DFT results

## bare W(110), C atom (bonded to 2 H and 2 C; one of 2 alike) of intact adsorbed BuOH, coverage 0.88 per nm²
r2SCAN on r2SCAN+rVV10 geometries results
atoms-in-molecules (AIM) charge on C in the ground state: 0.03 e
Bader charge on core-ionised C, counting the hole's positive charge: -1.08 e
screening electrons gained by the adsorbate with the core hole (Bader count, which overstates charge transfer): 0.35
max–min spread in initial-state C 1s chemical shifts among like atoms: 0.17 eV

## Si(100)-(2×1) with two H atoms per dimer, one at each end, C atom (in C13H17HfO; bonded to 3 C and Hf; one of 2 alike) of the adsorbed product of the step Si-H* + Hf(MeCp)2Me(OMe) → Si-Hf(MeCp)2(OMe)* + CH4, coverage 0.85 per nm²
r2SCAN on r2SCAN+rVV10 geometries results
remark: the product may have lower forms
atoms-in-molecules (AIM) charge on C in the ground state: -0.16 e
Bader charge on core-ionised C, counting the hole's positive charge: -1.26 e
screening electrons gained by the adsorbate with the core hole (Bader count, which overstates charge transfer): 0.22
max–min spread in initial-state C 1s chemical shifts among like atoms: 0.17 eV

## α-cristobalite SiO2(101) surface with 4.9 single silanol groups per nm², C atom (in C4H12NO3Si; bonded to 3 H and N; one of 2 alike) of the adsorbed product of the step O-SiMe2(NMe2)* + O3 → O-SiMe(NMe2)(CH2-OOOH)* (earlier: SiMe2(NMe2)2 binds at O-H and loses NMe2 as HNMe2), coverage 0.61 per nm²
r2SCAN on r2SCAN+rVV10 geometries results
remark: the product may have lower forms
atoms-in-molecules (AIM) charge on C in the ground state: 0.38 e
Bader charge on core-ionised C, counting the hole's positive charge: -0.78 e
screening electrons gained by the adsorbate with the core hole (Bader count, which overstates charge transfer): 0.08
max–min spread in initial-state C 1s chemical shifts among like atoms: 0.22 eV

## pristine am-InGaZnO4 surface, C atom (in C4H10Al; bonded to 3 H and C; C-C 1.54 Å) of reacted AlEt3 (split into C4H10Al (on O) and C2H5 (on Ga)), coverage 0.86 per nm²
r2SCAN on r2SCAN+rVV10 geometries results
remark: one small patch, and a learned potential made the glass; other products may be lower
atoms-in-molecules (AIM) charge on C in the ground state: 0.02 e
Bader charge on core-ionised C, counting the hole's positive charge: -1.10 e
screening electrons gained by the adsorbate with the core hole (Bader count, which overstates charge transfer): 0.11

## adsorbate-free β-Si3N4(0001), C atom (in CH3; bonded to 3 H, and to Si of the surface; one of 3 alike) of reacted AlMe3 (split into Al (on N) and 3 × CH3 (on Si)), coverage 0.67 per nm²
r2SCAN on r2SCAN+rVV10 geometries results
remark: the surface is metastable, as it has a lower form; other products may be lower
atoms-in-molecules (AIM) charge on C in the ground state: -0.72 e
Bader charge on core-ionised C, counting the hole's positive charge: -1.41 e
screening electrons gained by the adsorbate with the core hole (Bader count, which overstates charge transfer): 0.25

## bare Mo(110) slab, C atom (bonded to H, 2 C and Mo, and to Mo of the surface; C-C 1.44 to 1.48 Å, C-Mo 2.40 Å, C-surface Mo 2.55 Å; one of 2 alike) of intact adsorbed Mo(C6H6)2, coverage 0.89 per nm²
r2SCAN on r2SCAN+rVV10 geometries results
remark: partly dissociated, with a bond stretched by over 18%; at best metastable, as a reacted form is lower
atoms-in-molecules (AIM) charge on C in the ground state: -0.29 e
Bader charge on core-ionised C, counting the hole's positive charge: -1.25 e
screening electrons gained by the adsorbate with the core hole (Bader count, which overstates charge transfer): 0.84
max–min spread in initial-state C 1s chemical shifts among like atoms: 0.12 eV

## bare Ru(0001) slab, C atom (bonded to 3 H and Ga, and to Ru of the surface; one of 3 alike) of intact adsorbed GaMe3, coverage 0.99 per nm²
r2SCAN on r2SCAN+rVV10 geometries results
remark: at best metastable, as a reacted form is lower
atoms-in-molecules (AIM) charge on C in the ground state: -0.41 e
Bader charge on core-ionised C, counting the hole's positive charge: -1.22 e
screening electrons gained by the adsorbate with the core hole (Bader count, which overstates charge transfer): 0.56

## amorphous Al2O3 with 7.2 OH per nm², C atom (bonded to O and 2 C; C-O 1.27 Å, C-C 1.39 to 1.54 Å) of intact adsorbed hexafluoroacetylacetone (enol), coverage 0.90 per nm²
r2SCAN on r2SCAN+rVV10 geometries results
remark: one small patch, and a learned potential made the glass; the surface is metastable, as it has a lower form
atoms-in-molecules (AIM) charge on C in the ground state: 0.77 e

## 4H-silicon carbide, (As(Si) + O(i)) complex, 4H polytype, charge -1, on the Si site with 4 C at 1.88 to 1.89 Å
r2SCAN results
mean Bader charge on 2 C atoms at 1.7 Å from the defect centre: -2.17 e
mean Bader charge on 2 Si atoms at 2.1 Å from the defect centre: 2.79 e
net atomic charge from Bader analysis for one C atom 2.5 Å from the center of the defect: -2.70 e
mean Bader charge on 2 Si atoms at 2.6 Å from the defect centre: 2.72 e
net atomic charge from Bader analysis for one C atom 2.7 Å from the center of the defect: -2.26 e
net atomic charge from Bader analysis for one C atom 2.8 Å from the center of the defect: -2.68 e

## fluorinated monoclinic HfO2(-111), with 18.3 F per nm², C atom (bonded to 3 H and C; one of 2 alike) of intact adsorbed acetylacetone (enol), coverage 0.76 per nm²
r2SCAN on r2SCAN+rVV10 geometries results
remark: the surface is metastable, as it has a lower form; a bond of the surface opens
atoms-in-molecules (AIM) charge on C in the ground state: -0.03 e
Bader charge on core-ionised C, counting the hole's positive charge: -1.12 e
screening electrons gained by the adsorbate with the core hole (Bader count, which overstates charge transfer): 0.10
max–min spread in initial-state C 1s chemical shifts among like atoms: 0.13 eV

## clean NiSi(010) (Pnma setting, b the shortest axis), C atom (bonded to 3 H and O) of intact adsorbed SiMe3(OMe), coverage 0.89 per nm²
r2SCAN on r2SCAN+rVV10 geometries results
remark: the thin slab distorts; the surface is metastable, as it has a lower form
atoms-in-molecules (AIM) charge on C in the ground state: 0.34 e
Bader charge on core-ionised C, counting the hole's positive charge: -0.69 e
screening electrons gained by the adsorbate with the core hole (Bader count, which overstates charge transfer): 0.46

## clean (100)-oriented TiN surface, C atom (bonded to F and 2 C; one of 2 alike) of intact adsorbed hexafluorobutadiene, coverage 0.86 per nm²
r2SCAN on r2SCAN+rVV10 geometries results
remark: partly dissociated, with a bond stretched by over 18%; at best metastable, as a reacted form is lower
atoms-in-molecules (AIM) charge on C in the ground state: 0.55 e
Bader charge on core-ionised C, counting the hole's positive charge: -0.53 e
screening electrons gained by the adsorbate with the core hole (Bader count, which overstates charge transfer): 0.88

## bare Co(0001) slab, C atom (bonded to H and 2 C, and to Co of the surface; C-C 1.43 to 1.44 Å, C-surface Co 2.39 Å) of intact adsorbed aniline, coverage 1.19 per nm²
r2SCAN on r2SCAN+rVV10 geometries results
atoms-in-molecules (AIM) charge on C in the ground state: -0.20 e
Bader charge on core-ionised C, counting the hole's positive charge: -1.23 e
screening electrons gained by the adsorbate with the core hole (Bader count, which overstates charge transfer): 0.86

## clean (110)-oriented RuAl surface, C atom (bonded to H and 2 O, and to Ru of the surface) of intact adsorbed HCOOH, coverage 1.00 per nm²
r2SCAN on r2SCAN+rVV10 geometries results
remark: at best metastable, as a reacted form is lower
atoms-in-molecules (AIM) charge on C in the ground state: 0.92 e
Bader charge on core-ionised C, counting the hole's positive charge: 0.00 e
screening electrons gained by the adsorbate with the core hole (Bader count, which overstates charge transfer): 0.81